DFT results

Crystal	Symmetry	Functional	Result
trigonal Ba₂MgIn₆	P-3m1, trigonal	r²SCAN	worst-axis ρ_0λ 38.1 ×10⁻¹⁶ Ω m²
orthorhombic BaSrInSn	Amm2, orthorhombic	r²SCAN	second-order elastic constant C11 62.6 GPa; second-order elastic constant C12 17.4 GPa; second-order elastic constant C13 15.7 GPa; second-order elastic constant C22 51.4 GPa; second-order elastic constant C23 16.6 GPa; second-order elastic constant C33 53.8 GPa
monoclinic RbAgBiF₅	C2/c, monoclinic	r²SCAN	average atomic basin volume of rubidium from Bader analysis 27.1 Å3; average atomic basin volume of silver from Bader analysis 24.7 Å3; average atomic basin volume of bismuth from Bader analysis 17.8 Å3; average atomic basin volume of fluorine from Bader analysis 17.6 Å3
Bi3Mn2O7	Cm	r²SCAN+U shifted to the HSE06 gap	principal refractive index at 589 nm (axis close to the bc-plane normal) 2.76; refractive index n_b at 589 nm 2.49; principal index of refraction at λ = 589 nm with vibration direction 8° from c 3.74